Calculated properties

[r2SCAN, against HSE06's band edges] monoclinic CaGa2O4, vanadium at the Ga position: donor CTL below the CB minimum = 1.30 eV, deepest defect level measured from the nearest band edge = 2.32 eV